First-principles data

- BeTe (No. 216), in shear on (111) along [11-2], other stresses relaxed: r2SCAN separation of the beryllium–tellurium neighbours most extended by the load when sheared to 17.5% strain 2.485 angstrom, separation of the beryllium–tellurium neighbours most extended by the load when sheared to 21% strain 2.497 angstrom, separation of the beryllium–tellurium neighbours most extended by the load when sheared to 24.5% strain 2.512 angstrom, separation of the beryllium–tellurium neighbours most extended by the load when sheared to 28% strain 2.528 angstrom, separation of the beryllium–tellurium neighbours most extended by the load when sheared to 31.5% strain 2.546 angstrom, separation of the beryllium–tellurium neighbours most extended by the load when sheared to 35% strain 2.566 angstrom